## cleavage of adsorbed CH3CCH2 into adsorbed CH3CCH and one H adatom on the Si-terminated (021) face of TiSi2 in the C49 structure (lattice constants ordered a < c < b)
rev-vdW-DF2 results
C-H bond length in the transition state (breaking bond): 1.61 Å
abs(ν_imag) at the TS, rigid slab: 892 1/cm
net adsorbate charge at the transition state from Bader analysis: -1.82 e
zero-point energy contribution to the forward activation barrier: -0.19 eV

## interstitial H in amorphous In-Ga oxide (In:Ga = 3:1), 180-atom sample no. 6
HSE06 (relaxed in HSE06) results
remark: a learned potential made the glass; not checked against measurements; the RPA puts such levels lower in energy
Ec − E(+1/-1) between the ground-state sites of the two charge states (q = -1: hydride only): -0.94 eV
depth of the thermodynamic transition level ε(+1/-1) below the CBM, using the most stable site for each charge: -0.67 eV

## non-crystalline In–Ga–Zn oxide with [In]:[Ga]:[Zn] = 1:3:2, O atom (bonded to 2 In, 1 Ga and 1 Zn at 2.00 to 2.24 Å), defect-free, melt-quenched sample 2
r2SCAN with semicore states results
remark: such values missed their lab check; a learned potential made the glass
¹⁷O quadrupolar coupling constant C_Q: -3.15 MHz

## gas-phase abstraction reaction of MoOCl4 with CH3 to give MoOCl3 and CH3Cl
ωB97M-V//ωB97X-D3(BJ) results
κ_Eck at 100 °C for the highest-lying TS: 1
κ_Eck at 200 °C for the highest-lying TS: 1
κ_Eck at 300 °C for the highest-lying TS: 1
κ_Eck at 400 °C for the highest-lying TS: 1

## zinc-blende GaP, interstitial hydrogen, charge state +1
r²SCAN results
distance between H and its nearest P neighbour: 1.42 Å
distance between H and its nearest Ga neighbour: 1.90 Å
hydrogen–gallium separation for the 2nd through 4th closest neighboring gallium atoms: 3.02 Å
hydrogen–phosphorus separation for the 2nd to 3rd closest neighbouring phosphorus atoms: 3.14 Å

## hexafluoroacetylacetone (enol) adsorbed on fluorinated monoclinic HfO2(001), with 7.6 bridging F per nm², 0.95 intact molecules per nm²
r2SCAN+rVV10 results
remark: one of several forms of this termination; the surface is metastable, as it has a lower form; at best metastable, as a reacted form is lower in r2SCAN+rVV10
shortest interfacial F-Hf bond, adsorbate F to substrate Hf: 2.41 Å
shortest interfacial O-Hf bond, adsorbate O to substrate Hf: 2.06 Å
shortest interfacial C-O bond, adsorbate C to substrate O: 1.45 Å
largest change in d(C–C) from the free to the adsorbed molecule: 0.129 Å
largest C-O bond length change upon adsorption: 0.083 Å
largest C-F bond length change upon adsorption: 0.079 Å

## gaseous GaMe2(SiCl3), name: dimethyl(trichlorosilyl)gallium
binary-encounter-Bethe (BEB) theory on Hartree-Fock orbitals with an ωB97M-V threshold results
remark: not checked against measurements
total ionisation cross section σ_ion for 10 eV electrons: 0.106 Å²
total ionisation cross section σ_ion for 12 eV electrons: 0.542 Å²
total ionisation cross section σ_ion for 15 eV electrons: 2.30 Å²
total ionisation cross section σ_ion for 20 eV electrons: 7.29 Å²
total ionisation cross section σ_ion for 30 eV electrons: 14.0 Å²
total ionisation cross section σ_ion for 50 eV electrons: 19.4 Å²

## rutile TiO2 with 2 Sc for Ti and 1 O vacancy in 8 formula units, lowest arrangement found, (101) film clamped to the lattice of SnO2, space group P1, the ideal rutile cell's axes, single domain at 0 K and fixed strain
LDA results
remark: the same calculation in r2SCAN+rVV10 missed its lab check; r2SCAN+rVV10 missed a lab check of how strain shifts anatase's soft mode; undoped rutile TiO2 comes out much too soft
field-induced polarization perpendicular to the film at 1 MV/cm, for the softer field polarity: 3.27 μC/cm²
dielectric energy storage density under 1 MV/cm perpendicular to the film for the softer field sign: 1.62 J/cm³